DFT results

[r2SCAN+rVV10] monoclinic MoBi16Sb15Te48 (space group Cm, No. 8) (remark: the magnetic order is undecided): net magnetic moment = 0.04 μB/atom
[DFT (r2SCAN)] tetragonal CuPt8W (space group I4/mmm, No. 139): density = 20.07 g/cm³, energy above competing phases = 54 meV/atom, cohesive energy = 5.90 eV/atom, states at Fermi level = 0.93 per eV per atom
[DFT (r2SCAN)] tetragonal Ga8TlLi7Te16 (1 2 0) (space group P-4, No. 81): surface energy = 0.38 J/m2
[hybrid DFT (HSE06)] Pb2SnO4 (space group P42/mbc): theoretical band gap = 3.26 eV
[a learned potential, on slabs that it relaxed and DFT didn't] KSm3Ni2Cu6Si6As2 (space group P-4m2): mean surface energy of the equilibrium shape, from slabs that a learned potential relaxed and DFT didn't = 0.97 J/m², share of the equilibrium shape on its main form of face, from slabs that a learned potential relaxed and DFT didn't = 54 %, flatness of the equilibrium shape, from slabs that a learned potential relaxed and DFT didn't = 2.59, elongation of the equilibrium shape, from slabs that a learned potential relaxed and DFT didn't = 1, sphericity of the equilibrium shape, from slabs that a learned potential relaxed and DFT didn't = 0.80
[DFT (r2SCAN)] tetragonal AlPtCoMn (space group P4/nmm, No. 129): energy above competing phases = 26 meV/atom, states at Fermi level = 0.23 per eV per atom
[an optimally tuned hybrid (PBE-based, with a spin-orbit correction)] tetragonal Hf3Sr8Ge5O24 (space group I41/a, No. 88): theoretical excess of the least direct gap over the band gap, by the optimally tuned hybrid = 0.00 eV
[DFT (r2SCAN)] Li4Pt7As6 (space group Im-3m), (110) surface: surface energy = 0.97 J/m2
[DFT (r2SCAN)] rhombohedral TbCeSe3 (space group R3c, No. 161) (remark: 4f moments left out): lead of parallel spins over the best other order = -1 meV per magnetic atom
[DFT (r2SCAN)] trigonal MgBaO2 (space group P3121, No. 152): mean surface energy of the equilibrium shape = 1.07 J/m², share of the equilibrium shape on its main form of face = 31 %, flatness of the equilibrium shape = 1, elongation of the equilibrium shape = 1, sphericity of the equilibrium shape = 0.97, formation energy of a 5 nm particle = -2.671 eV per atom
[DFT (r2SCAN)] orthorhombic Ga2La2SrO7 (1 1 1) (space group Ama2, No. 40): surface energy = 1.26 J/m2
[DFT (r2SCAN)] ZrSn (space group P4/mmm): formation energy = -0.44 eV/atom